| Formula | Symmetry | Functional | Remark | Result |
|---|---|---|---|---|
| monoclinic Cu₂HgSiSe₃S | Cm | r2SCAN + SOC | The undoped crystal's own electrons and holes change the coefficient by 10 μV/K or more up to 10¹⁹ per cm³ at 600 K and up to 10²⁰ at 900 K, and the second set's often at heavier doping and lower temperature too. Those values, of which some even have their sign reversed, hang on the gap, and on giving electrons and holes the same relaxation time. r2SCAN usually makes a gap too narrow. HSE06 gives these bands a gap of 1.05 eV | Seebeck coefficient S (undoped, DOS scattering, 300 K) -571 uV/K; Seebeck coefficient S (undoped, DOS scattering, 600 K) -265 uV/K; Seebeck coefficient S (undoped, DOS scattering, 900 K) -166 uV/K |
| trigonal CdZnSe₂ | P3m1 | r2SCAN + SOC | - | Seebeck coefficient S (undoped, DOS scattering, 600 K) -971 uV/K; Seebeck coefficient S (undoped, DOS scattering, 900 K) -648 uV/K |